amorphous SiO$_2$ surface bearing 4.1 OH groups per nm², reaction O-[C3H9Si]* + NiCp2 → O-Ni(C5H5)* + [C3H9Si]C5H5 (NiCp2 = bis(cyclopentadienyl)nickel) at a full inhibitor layer of (dimethylamino)trimethylsilane (bound by SiMe3(NMe2) + H* → SiC3H9* + C2H7N; 2.8 per nm²), cell footprint 1.45 nm²; r2SCAN+rVV10 (remark: one patch of a glass that a learned potential made; the slab has a lower form); reacting Si-C distance at the transition state 2.38 angstrom; reacting Ni-O distance at the transition state 2.09 angstrom; reacting Si-O distance at the transition state 1.97 angstrom; smallest of 5 reacting Ni–C interatomic distances at the saddle point 2.09 angstrom; maximum reacting Ni-C separation at the transition state among 5 3.50 angstrom
amorphous Al$_2$O$_3$ surface bearing 7.2 OH groups per nm², reaction O-[C3H9Si]* + ZnEt2 → O-ZnEt* + [C3H9Si]Et (ZnEt2 = diethylzinc) at a full inhibitor layer of (dimethylamino)trimethylsilane (bound by SiMe3(NMe2) + H* → SiC3H9* + C2H7N; 2.7 per nm²), less one molecule per cell,, cell footprint 1.11 nm²; r2SCAN+rVV10 (remark: one patch of a glass that a learned potential made; the slab has a lower form); reacting Si-C distance at the transition state 2.29 angstrom; reacting Zn-O distance at the transition state 1.94 angstrom; reacting Si-O distance at the transition state 1.82 angstrom; reacting Zn-C distance at the transition state 2.14 angstrom
amorphous HfO2 with 6.7 OH per nm², reaction O-[C3H9Si]* + InMe3 → O-InMe2* + [C3H9Si]Me (InMe3 = trimethylindium) at a full inhibitor layer of (dimethylamino)trimethylsilane (bound by SiMe3(NMe2) + H* → SiC3H9* + C2H7N; 2.5 per nm²), less one molecule per cell,, 1.19 nm² cell; r2SCAN+rVV10 (remark: one patch of a glass that a learned potential made); reacting Si-C distance at the transition state 2.26 angstrom; reacting In-O distance at the transition state 2.20 angstrom; reacting Si-O distance at the transition state 1.88 angstrom; reacting In-C distance at the transition state 2.36 angstrom